Computed values

At the GGA-PBE level, Ir1 O4 Ta1 (Cmmm, orthorhombic) shows a heat of formation of -1.79 eV per atom. At the PET-OMat-S (machine-learned potential) level, In5As2Sb3 (R3m) shows a heat of formation of -0.14 eV per atom. At the rev-vdW-DF2 level, S7 Se1 Ti2 W2 (Pm, monoclinic) (remark: doubtful: it includes the strain energy of another functional's geometry) shows a heat of formation of -1.04 eV per atom. According to DFT-LDA, B3 Ga3 N5 P1 (P-6m2, hexagonal) (remark: doubtful: it includes the strain energy of another functional's geometry) has a heat of formation of -0.04 eV per atom. At the r²SCAN level, Co1 Fe1 (Cmmm, orthorhombic) (remark: doubtful: it includes the strain energy of another functional's geometry) shows a heat of formation of -0.12 eV per atom. At the GGA-PBE level, Au1 Sb1 Se2 (R3m, rhombohedral) (remark: doubtful: it includes the strain energy of another functional's geometry) shows a heat of formation of -0.02 eV per atom. According to RPBE, C1 Hf1 N2 Ti2 (I4/mmm, tetragonal) (remark: doubtful: it includes the strain energy of another functional's geometry) has a heat of formation of -1.28 eV per atom. According to DFT-LDA, Al2 Fe1 La3 O9 (P4/mmm, tetragonal) (remark: doubtful: it includes the strain energy of another functional's geometry) has a heat of formation of -3.36 eV per atom. At the AM05 level, Bi2 C1 Se1 (Cm, monoclinic) (remark: doubtful: it includes the strain energy of another functional's geometry) shows a heat of formation of 0.65 eV per atom. According to GGA-PBEsol, Al2 In1 P3 (Imm2, orthorhombic) has a heat of formation of -0.45 eV per atom. According to GGA-PBE, ordered Mg0.75Zn0.25O (Pm-3m, cubic) (remark: doubtful: it includes the strain energy of another functional's geometry) has a heat of formation of -2.33 eV per atom. According to PET-OMAD-S (machine-learned potential), In1 N8 Sc1 Y6 (R-3m, rhombohedral) has a heat of formation of -1.64 eV per atom.